Calculated properties

BeRbSb in P-6m2
functional: DFT (PBEsol)
volume: 28.8 Å³/atom

AsIn<sub>4</sub>PSb<sub>2</sub> in Cm
functional: DFT-LDA
volume: 29.9 Å³/atom

Ag<sub>3</sub>Co<sub>3</sub>S<sub>5</sub>Se in Cm
functional: DFT (PBEsol)
volume: 17.0 Å³/atom

FRb<sub>3</sub>Se in Pm-3m
functional: PBEsol+D3
volume: 30.1 Å³/atom

ordered CdS<sub>0.2</sub>Te<sub>0.8</sub> in R3m
functional: DFT (PBEsol)
volume: 32.2 Å³/atom

Ca2La2Ir in P4/mmm
functional: vdW-DF-C09
volume: 35.2 Å³/atom

AuP<sub>2</sub>Si in P-4m2
functional: revTPSS
volume: 19.3 Å³/atom

Br<sub>2</sub>IRb in P6<sub>3</sub>/mmc
functional: SCAN
volume: 53.9 Å³/atom